Compound	Case	Functional	Remark	Result
Si(110), with one H on each top Si atom	etch step (*Si)(*SiH)SiF2 + HF(g) + H2O(g) → (*Si)SiF3 + *SiH2 + H2O(g) (HF breaking the Si-Si chain bond, with H2O as the proton's relay; once the site has reacted with 1 HF), 1.25 nm² cell	HSE06-D3(BJ)//r2SCAN+rVV10 with a ωB97M-V cluster correction	not checked against measurements	combined adsorption energy E<sub>ads</sub> of both molecules in the pre-reaction complex (negative if favourable) -0.74 eV; net energy change from isolated reactants to isolated products -0.70 eV; ΔE<sub>rxn</sub> from isolated reactants to adsorbed products (before desorption) -0.91 eV; desorption energy E<sub>des</sub> of the volatile product 0.21 eV
fluorinated rutile TiO2(110), with 5.2 terminal F and 5.2 bridging F per nm²	etch step *TiF + *O + HF(g) + HF(g) → *TiF-F + *O-H + HF(g) (HF splitting its H-F bond over TiF and O, with a second HF as the proton's relay), 1.15 nm² cell	r2SCAN+rVV10	not checked against measurements; sensitive to the slab's thickness; the surface is metastable, as it has a lower form	combined adsorption energy of the two reactant molecules before reaction (negative = exothermic) -0.74 eV; energy of reaction between the separated reactants and the separated products 0.62 eV; energy of reaction from the isolated reactants to the adsorbed products, without desorption 0.21 eV
GaN(0001), with three F for every four top Ga atoms	etch step *GaF2 + *N + HF(g) + H2O(g) → *GaF2-F + *N-H + H2O(g) (HF splitting its H-F bond over GaF2 and N, with H2O as the proton's relay), 1.05 nm² cell	ωB97M-V//r2SCAN+rVV10	not checked against measurements; the polar slab has an unscreened field	combined adsorption energy of the two reactant molecules before reaction (negative = exothermic) -3.04 eV
OH-terminated SiO<sub>2</sub>(101) (α-cristobalite, single silanols, 4.9 OH nm⁻²)	etch step (*O)2SiF2 + H2O(g) + H2O(g) → (*O)SiF2(OH) + *OH + H2O(g) (H2O breaking the Si-O back bond, with a second H2O as the proton's relay; once the site has reacted with 1 HF), simulation box with 1.63 nm² in-plane area	HSE06-D3(BJ)//r2SCAN+rVV10 with a ωB97M-V cluster correction	not checked against measurements	combined adsorption energy E<sub>ads</sub> of both molecules in the pre-reaction complex (negative if favourable) -1.36 eV; net energy change from isolated reactants to isolated products -0.19 eV; ΔE<sub>rxn</sub> from isolated reactants to adsorbed products (before desorption) -0.75 eV; desorption energy E<sub>des</sub> of the volatile product 0.56 eV
beta-Si<sub>3</sub>N<sub>4</sub> (0001) surface, 6.0 NH<sub>2</sub>/nm² + 6.0 NH/nm²	reaction N-MoF5* + NH3 + NH3 → N-MoF4(NH2)* + NH3·HF (co-reactant's ligand exchange; following N-H* + MoF6 → N-MoF5* + HF; the grafted Mo is bonded to one N of the surface; one surface proton has also moved), slab model with a 1.50 nm² lateral cell	RPBE//r2SCAN+rVV10	not checked against measurements	ΔE<sub>coads</sub>, both molecules before reaction, negative means bound -0.12 eV; energy of reaction from isolated reactants to adsorbed products, before any product desorbs 0.51 eV
hydroxylated monoclinic HfO<sub>2</sub>(-111), OH_t = 2.3 nm⁻² and OH_br = 2.3 nm⁻² (t = terminal, br = bridging)	etch step *Hf + *OH + HCl(g) + H2O(g) → *Hf-Cl + H2O(g) + H2O(g) (HCl turning OH into H2O, with H2O as the proton's relay), periodic surface cell, 1.31 nm² in area	r2SCAN+rVV10	not checked against measurements	combined adsorption energy of the two reactant molecules before reaction (negative = exothermic) -1.55 eV; energy of reaction between the separated reactants and the separated products -0.14 eV; reaction energy from the separated reactants to the separated products, at the best site found -0.46 eV; energy of reaction from the isolated reactants to the adsorbed products, without desorption -2.81 eV
Ge(111), with one H on each top Ge atom	etch step (*Ge)SiI3 + HF(g) + H2O(g) → *GeH + H2O(g) + SiI3F(g) (HF breaking the last Si-Ge back bond, with H2O as the proton's relay), 1.25 nm² cell	r2SCAN+rVV10	not checked against measurements	combined adsorption energy E<sub>ads</sub> of both molecules in the pre-reaction complex (negative if favourable) -0.85 eV; net energy change from isolated reactants to isolated products -0.67 eV; ΔE<sub>rxn</sub> from isolated reactants to adsorbed products (before desorption) -1.20 eV; product desorption energy (total for both gas molecules) 0.53 eV
(10-10) face of AlN with one F adsorbed on each topmost Al site and one H on each topmost N site	etch step *Al + *NH + HCl(g) + H2O(g) → *Al-Cl + *NH-H + H2O(g) (HCl splitting its H-Cl bond over Al and NH, with H2O as the proton's relay), simulation box with 0.93 nm² in-plane area	RPBE//r2SCAN+rVV10	not checked against measurements	combined adsorption energy E<sub>ads</sub> of both molecules in the pre-reaction complex (negative if favourable) -0.20 eV; net energy change from isolated reactants to isolated products 2.31 eV; ΔE<sub>rxn</sub> from isolated reactants to adsorbed products (before desorption) 2.13 eV